With r2SCAN, we obtain for a neutral Sc vacancy in L12 ScPt3 [Pm-3m] (Sc-rich) an E_form of 5.47 eV. With r²SCAN with HSE06 band edges, we obtain for a missing N atom (VN) in WYN3 [C2/c, monoclinic] (site 8f at 0.13 0.24 0.15, in the growth that favours it most) (remark: further charges may be stable) a charge-state +3 formation energy (EF at the VB maximum) of -1.14 eV, a charge-state +2 formation energy (EF at the VB maximum) of -1.36 eV, a charge-state +1 formation energy (EF at the VB maximum) of -0.36 eV and a charge-state 0 formation energy (EF at the VB maximum) of 2.20 eV. With r²SCAN+rVV10, we obtain for the Ba2As(101) surface [I4/mmm, tetragonal] (terminated by half a plane of Ba, with As beneath) a surface energy of 0.51 J/m2. With r2SCAN, we obtain for a neutral missing Ni atom (VNi) in L12 Ni3Ge (Ni-rich) an E_form of 1.16 eV.